DFT results

Q: What does HISS give for the (100) surface of KCO2H in Cmcm (5.8 Å film)?
A: The computed energy band gap is 7.5 eV.

Q: What does HISS give for a neutral vacant S site (site 1 of 5) in ordered W0.75Mo0.25S1.25Te0.75 in P3m1, trigonal (36 atoms/cell) (remark: doubtful)?
A: The cell spin magnetic moment is 0.198 μ_B and the largest atomic spin magnetic moment is 0.421 μ_B.

Task: estimate the DFT (PBEsol) result for Na3AlAs2 in Ibam, orthorhombic.
Answer: computed width of the largest electronic gap close to EF 0.884 eV and computed energy gap between occupied and unoccupied states 0.884 eV

Q: What does DFT (r2SCAN) give for a (001) slab of Zr3CoGe2 in Pnma, orthorhombic (thickness t = 10.4 Å)?
A: The nearest-neighbor distance averaged over all atoms is 2.535 Å, the extent of the slab's atomic coordinates along the surface normal is 9.149 Å and the shortest interatomic distance is 2.343 Å.

Task: estimate the DFT (PBEsol) result for a neutral vacant P site (site 2 of 6) in Ga2B2P3Sb in P1, triclinic (32 atoms/cell).
Answer: computed energy gap between occupied and unoccupied states 0.000 eV

Task: estimate the optB88-vdW result for an Ir dopant on a Ti site in CdI2-type TiTe2 (1 of 9 replaced).
Answer: density of states N(E) averaged over approximately EF ± 0.4 eV 0.484 states/eV per atom

Q: What does DFT (r2SCAN) give for Ni6AuIn4Bi in P-6m2, hexagonal?
A: The density of states N(E) averaged over approximately EF ± 0.4 eV is 0.522 states/eV per atom.

Q: What does DFT (r2SCAN) give for a (001) slab of V4Al5 in I4/mmm, tetragonal (thickness t = 3.5 Å)?
A: The density of states N(E) averaged over approximately EF ± 0.2 eV is 1.052 states/eV per atom.

Q: What does DFT (r2SCAN) give for a neutral vacant Y site in YPt3Ga4 in P4/mmm, tetragonal (32 atoms/cell)?
A: The average outward breathing displacement of the defect's nearest neighbours is -0.004 Å and the greatest distance moved by any host atom is 0.074 Å.

Task: estimate the DFT (PBEsol) result for AgAlSiTeSe3 in P1.
Answer: E_f -0.4 eV per atom

Task: estimate the SevenNet-l3i5 (machine-learned potential) result for ordered La2TiN2Te1.5S0.5 in Amm2, orthorhombic.
Answer: E_f -1.6 eV per atom

Q: What does DFT (r2SCAN) give for a C dopant on a Se site (site 2 of 3) in wurtzite-stannite Cu2CdSiSe4 (1 of 16 replaced)?
A: The computed energy gap between occupied and unoccupied states is 0.000 eV.